First-principles data

zincblende GaAs (F-43m), missing Ga atom paired with substitutional Se on the As site, charge -1, spin 1/2, about Cs symmetry, nucleus: As with 3 Ga at 2.43 to 2.47 Å, with the most spin, mean of 2 alike by DFT-HSE06 (remark: probably depends on the cell's size; the isotropic part lacks core polarization; in a test radical the isotropic part was over 25% off the all-electron value) => Fermi contact hyperfine constant of ⁷⁵As 390 MHz, ⁷⁵As anisotropic HFCC (A∥ − A_iso)/2 90.4 MHz
wurtzite GaN, substitutional Fe on the Ga site paired with substitutional As on the N site, charge +2, spin 5/2, about Cs symmetry, nucleus: As with 1 Fe at 2.32 Å and 3 Ga at 2.35 to 2.42 Å, part of the defect, 2.32 Å from the atom with the most spin by r²SCAN on HSE06 geometries (remark: a state with opposed spins is lower; not HSE06's ground state; not a gapped ground state in this method; the isotropic part lacks core polarization; in a test radical the isotropic part was over 25% off the all-electron value) => Fermi contact hyperfine constant of ⁷⁵As 9.32 MHz, ⁷⁵As anisotropic HFCC (A∥ − A_iso)/2 31.2 MHz